Computed values

CdHg3Se4 (I-42m, no. 121), Ga on the Cd site, 1 of 4 replaced
functional: N12
substitution energy: 0.11 eV

Ru2PtCuAl2 (P4/mmm), Pd substituting for Pt, 1 in 4
functional: MACE-MPA-0 (machine-learned potential)
substitution energy: 0.13 eV

scheelite-type ZrGeO4, Rh on the Zr site, 1 of 8 replaced
functional: r2SCAN
substitution energy: 11.44 eV

alpha-Cu3V2O8 (P-1, no. 2), Be on the Cu site (5-fold site), 1 of 6 replaced
functional: PBEsol
remark: doubtful
substitution energy: -3.63 eV

Mo10Si5P (I422, no. 97), Sb on the Si site (next to 8 Mo and 2 P), 1 of 15 replaced
functional: HSE06
substitution energy: 3.56 eV

KNa4I5 (Immm, no. 71), Sr on the K site, 1 of 5 replaced
functional: LDA
remark: doubtful: it includes the strain energy of another functional's geometry
substitution energy: 1.18 eV

CaSO4 (I41/a, no. 88), In on the Ca site, 1 of 8 replaced
functional: r2SCAN
substitution energy: 6.25 eV

InAs, Sb on the In site, 1 of 16 replaced
functional: LDA
remark: doubtful
substitution energy: 1.72 eV